ordered Ba1.5Ca0.5GeO4 in P-3m1, substitutional chlorine impurity at the oxygen site (2-fold site), 1/16 substitution
functional: DD-r²SCANH
remark: doubtful
calculated widest gap near the Fermi level: 3.110 eV

Al3As6Ga2In in Pmm2
functional: WC
calculated widest gap near the Fermi level: 0.731 eV
calculated gap between filled and empty levels: 0.731 eV